With LDA, we obtain for an α-PbO₂-type TiO₂ supercell of 8 formula units with 4 Ti replaced by In and another 4 by Sb (lowest arrangement found, stress-free) (remark: the same calculation in r2SCAN+rVV10 missed its lab check; these methods wrongly put other TiO2 phases below rutile; the α-PbO2-type cell's phonons weren't tested) an E − E_rutile of -15.6 meV per formula unit.

Calculations on α-PbO2-type TiO2 with 3 Hf for Ti in 8 formula units (one quasi-random cell, stress-free) with LDA (remark: the same calculation in r2SCAN+rVV10 missed its lab check; these methods wrongly put other TiO2 phases below rutile; the α-PbO2-type cell's phonons weren't tested) yield an E − E_rutile of -41.6 meV per formula unit.

With r2SCAN+rVV10, we obtain for Ca/F co-substituted TiO₂ (α-PbO₂ type, 16 f.u., 1 Ca replacing Ti and 2 F replacing O) (lowest arrangement found, stress-free) (remark: this method missed its lab check; the rutile cell can't hold a distortion that may lower it; these methods wrongly put other TiO2 phases below rutile; the α-PbO2-type cell's phonons weren't tested) an E − E_rutile of -35.0 meV per formula unit.

With LDA, we obtain for an α-PbO₂-type TiO₂ supercell of 8 formula units with 2 Ti replaced by Al and another 1 by Mo (lowest arrangement found, stress-free) (remark: the same calculation in r2SCAN+rVV10 missed its lab check; these methods wrongly put other TiO2 phases below rutile; the α-PbO2-type cell's phonons weren't tested) an E − E_rutile of -54.3 meV per formula unit.

Calculations on α-PbO2-type TiO2 with 4 Ta for Ti and 1 Ti vacancy in 12 formula units (lowest arrangement found, stress-free) with HSE06 on r2SCAN+rVV10 geometries (remark: the same calculation in r2SCAN+rVV10 missed its lab check; the rutile cell can't hold a distortion that may lower it; these methods wrongly put other TiO2 phases below rutile; the α-PbO2-type cell's phonons weren't tested) yield an E − E_rutile of -12.1 meV per formula unit.

Calculations on the α-PbO₂-type polymorph of TiO₂ with 6 substitutional Hf (Ti site) per 8 TiO₂ units (one quasi-random cell, stress-free) with LDA (remark: the same calculation in r2SCAN+rVV10 missed its lab check; these methods wrongly put other TiO2 phases below rutile; the α-PbO2-type cell's phonons weren't tested) yield an E − E_rutile of -73.9 meV per formula unit.

With HSE06 on r2SCAN+rVV10 geometries, we obtain for P/N co-substituted TiO₂ (α-PbO₂ type, 8 f.u., 2 P replacing Ti and 2 N replacing O) (lowest arrangement found, stress-free) (remark: the same calculation in r2SCAN+rVV10 missed its lab check; the rutile cell is partly reconstructed; the α-PbO2-type cell is probably only metastable; these methods wrongly put other TiO2 phases below rutile; the α-PbO2-type cell's phonons weren't tested) an E − E_rutile of 14.9 meV per formula unit.

Calculations on oxygen-deficient brookite TiO₂ with 1 O vacancy and 2 Ti-site Er per 8 f.u. (lowest arrangement found, stress-free) with LDA (remark: the same calculation in r2SCAN+rVV10 missed its lab check; the brookite cell is partly reconstructed; these methods wrongly put other TiO2 phases below rutile; the brookite cell's phonons weren't tested) yield an E − E_rutile of -174.0 meV per formula unit.

With r2SCAN+rVV10, we obtain for the 8-formula-unit anatase TiO₂ supercell with 2 Hf substituted for Ti (one quasi-random cell, stress-free) (remark: this method missed its lab check; these methods wrongly put other TiO2 phases below rutile) an E − E_rutile of -2.6 meV per formula unit.

With PBEsol, we obtain for anatase TiO2 with 1 Y for Ti and 1 interstitial H in 8 formula units (lowest arrangement found, stress-free) (remark: the same calculation in r2SCAN+rVV10 missed its lab check; these methods wrongly put other TiO2 phases below rutile) an E − E_rutile of -45.5 meV per formula unit.

Calculations on Sr-doped α-PbO₂-type TiO₂ (1 Sr_Ti + 1 V_O per 16 f.u.) (lowest arrangement found, stress-free) with r2SCAN+rVV10 (remark: this method missed its lab check; the rutile cell is partly reconstructed; the rutile cell can't hold a distortion that may lower it; the α-PbO2-type cell is partly reconstructed; these methods wrongly put other TiO2 phases below rutile; the α-PbO2-type cell's phonons weren't tested) yield an E − E_rutile of -63.4 meV per formula unit.

With PBEsol, we obtain for anatase TiO2 with 2 In for Ti and 2 F for O in 8 formula units (lowest arrangement found, stress-free) (remark: the same calculation in r2SCAN+rVV10 missed its lab check; these methods wrongly put other TiO2 phases below rutile) an E − E_rutile of -3.8 meV per formula unit.

With PBEsol, we obtain for oxygen-deficient brookite TiO₂ with 1 O vacancy and 2 Ti-site Bi per 8 f.u. (lowest arrangement found, stress-free) (remark: the same calculation in r2SCAN+rVV10 missed its lab check; the brookite cell is partly reconstructed; these methods wrongly put other TiO2 phases below rutile; the brookite cell's phonons weren't tested) an E − E_rutile of -92.0 meV per formula unit.

Calculations on anatase-phase TiO₂ in which 1 In and 1 Ta replace Ti atoms in a cell of 8 formula units (lowest arrangement found, stress-free) with LDA (remark: the same calculation in r2SCAN+rVV10 missed its lab check; these methods wrongly put other TiO2 phases below rutile) yield an E − E_rutile of -9.7 meV per formula unit.

Calculations on an anatase TiO₂ supercell of 16 formula units with 1 Y substituting for Ti and 1 F for O (lowest arrangement found, stress-free) with LDA (remark: the same calculation in r2SCAN+rVV10 missed its lab check; the rutile cell can't hold a distortion that may lower it; these methods wrongly put other TiO2 phases below rutile) yield an E − E_rutile of -32.3 meV per formula unit.

With r2SCAN+rVV10, we obtain for the 8-formula-unit anatase TiO₂ supercell with 1 Sn substituted for Ti (stress-free) (remark: this method missed its lab check; these methods wrongly put other TiO2 phases below rutile) an E − E_rutile of 29.7 meV per formula unit.

Calculations on baddeleyite-type TiO2 with 3 Zr for Ti in 8 formula units (one quasi-random cell, stress-free) with LDA (remark: not checked against measurements; these methods wrongly put other TiO2 phases below rutile; the baddeleyite-type cell's phonons weren't tested) yield an E − E_rutile of -106.6 meV per formula unit.

With r2SCAN+rVV10, we obtain for anatase TiO2 with 1 Zn for Ti and 1 O vacancy in 12 formula units (lowest arrangement found, stress-free) (remark: this method missed its lab check; these methods wrongly put other TiO2 phases below rutile) an E − E_rutile of 9.3 meV per formula unit.

Calculations on an α-PbO₂-type TiO₂ supercell of 8 formula units with 1 Ti replaced by Zn and another 2 by Sb (lowest arrangement found, stress-free) with LDA (remark: the same calculation in r2SCAN+rVV10 missed its lab check; these methods wrongly put other TiO2 phases below rutile; the α-PbO2-type cell's phonons weren't tested) yield an E − E_rutile of -28.9 meV per formula unit.

Calculations on the α-PbO₂-type polymorph of TiO₂ with 4 substitutional Si (Ti site) per 8 TiO₂ units (one quasi-random cell, stress-free) with r2SCAN+rVV10 (remark: this method missed its lab check; these methods wrongly put other TiO2 phases below rutile; the α-PbO2-type cell's phonons weren't tested) yield an E − E_rutile of 2.4 meV per formula unit.

Calculations on baddeleyite-type TiO2 (stress-free) with r2SCAN+rVV10 (remark: not checked against measurements; the baddeleyite-type cell is probably only metastable; these methods wrongly put other TiO2 phases below rutile; the baddeleyite-type cell's phonons weren't tested) yield an E − E_rutile of 54.9 meV per formula unit.

Calculations on brookite TiO₂ with 3 Ti replaced by Te in a cell of 8 formula units (one quasi-random cell, stress-free) with LDA (remark: the same calculation in r2SCAN+rVV10 missed its lab check; these methods wrongly put other TiO2 phases below rutile; the brookite cell's phonons weren't tested) yield an E − E_rutile of -64.9 meV per formula unit.

With r2SCAN+rVV10, we obtain for Sr-doped anatase TiO₂ with 1 Sr substituting for Ti and 1 oxygen vacancy per 8 formula units (lowest arrangement found, stress-free) (remark: this method missed its lab check; the anatase cell is probably only metastable; the anatase cell is partly reconstructed; these methods wrongly put other TiO2 phases below rutile) an E − E_rutile of -90.8 meV per formula unit.

With HSE06 on r2SCAN+rVV10 geometries, we obtain for anatase-phase TiO₂ in which 1 Mg and 2 Ta replace Ti atoms in a cell of 16 formula units (lowest arrangement found, stress-free) (remark: the same calculation in r2SCAN+rVV10 missed its lab check; the rutile cell can't hold a distortion that may lower it; these methods wrongly put other TiO2 phases below rutile) an E − E_rutile of -79.8 meV per formula unit.

With LDA, we obtain for Y/Cl co-substituted TiO₂ (α-PbO₂ type, 8 f.u., 1 Y replacing Ti and 1 Cl replacing O) (lowest arrangement found, stress-free) (remark: the same calculation in r2SCAN+rVV10 missed its lab check; the α-PbO2-type cell is partly reconstructed; functionals give different forms of the α-PbO2-type cell; these methods wrongly put other TiO2 phases below rutile; the α-PbO2-type cell's phonons weren't tested) an E − E_rutile of 0.2 meV per formula unit.

Calculations on anatase TiO2 with 1 Nd for Ti and 1 interstitial H in 8 formula units (lowest arrangement found, stress-free) with LDA (remark: the same calculation in r2SCAN+rVV10 missed its lab check; the rutile cell is partly reconstructed; these methods wrongly put other TiO2 phases below rutile) yield an E − E_rutile of -57.4 meV per formula unit.

Calculations on an α-PbO₂-type TiO₂ supercell of 8 formula units with 1 Ti replaced by Ca and another 2 by Ta (lowest arrangement found, stress-free) with HSE06 on r2SCAN+rVV10 geometries (remark: the same calculation in r2SCAN+rVV10 missed its lab check; functionals give different forms of the α-PbO2-type cell; these methods wrongly put other TiO2 phases below rutile; the α-PbO2-type cell's phonons weren't tested) yield an E − E_rutile of -30.8 meV per formula unit.

Calculations on the 8-formula-unit anatase TiO₂ cell containing 1 substitutional Er_Ti and 1 interstitial H_i (lowest arrangement found, stress-free) with HSE06 on r2SCAN+rVV10 geometries (remark: the same calculation in r2SCAN+rVV10 missed its lab check; these methods wrongly put other TiO2 phases below rutile) yield an E − E_rutile of -72.9 meV per formula unit.

With LDA, we obtain for α-PbO2-type TiO2 with 2 Ga for Ti and 2 Cl for O in 8 formula units (lowest arrangement found, stress-free) (remark: the same calculation in r2SCAN+rVV10 missed its lab check; the α-PbO2-type cell is partly reconstructed; these methods wrongly put other TiO2 phases below rutile; the α-PbO2-type cell's phonons weren't tested) an E − E_rutile of 1.7 meV per formula unit.

Calculations on an α-PbO₂-type TiO₂ supercell of 8 formula units with 1 Ti replaced by Be and another 2 by Sb (lowest arrangement found, stress-free) with r2SCAN+rVV10 (remark: this method missed its lab check; the rutile cell is partly reconstructed; the α-PbO2-type cell is partly reconstructed; these methods wrongly put other TiO2 phases below rutile; the α-PbO2-type cell's phonons weren't tested) yield an E − E_rutile of -0.2 meV per formula unit.

Calculations on oxygen-deficient brookite TiO₂ with 1 O vacancy and 1 Ti-site Ba per 16 f.u. (lowest arrangement found, stress-free) with PBEsol (remark: the same calculation in r2SCAN+rVV10 missed its lab check; the rutile cell is partly reconstructed; the rutile cell can't hold a distortion that may lower it; the brookite cell is partly reconstructed; these methods wrongly put other TiO2 phases below rutile; the brookite cell's phonons weren't tested) yield an E − E_rutile of -56.7 meV per formula unit.

Calculations on anatase TiO2 with 1 La for Ti and 1 F for O in 8 formula units (lowest arrangement found, stress-free) with r2SCAN+rVV10 (remark: this method missed its lab check; the rutile cell is partly reconstructed; these methods wrongly put other TiO2 phases below rutile) yield an E − E_rutile of -46.0 meV per formula unit.